Calculated properties

* Ir7Sn [Fm-3m]: DFT (LDA) ν (Hill average) 0.276, longitudinal sound speed in the polycrystalline material 5.357 km/s, polycrystalline transverse sound velocity 2.980 km/s, elastic-constant Debye temperature TD 405.3 K